| compound | theory | remark | VFE of Al [eV] | self-interstitial formation energy E_f^SIA of Al [eV] |
|---|---|---|---|---|
| Al self-diffusion along the Σ3 (112)[1-10] symmetric tilt grain boundary in fcc Al | PBEsol | the same calculation in r2SCAN missed its lab check | 0.58 | 0.81 |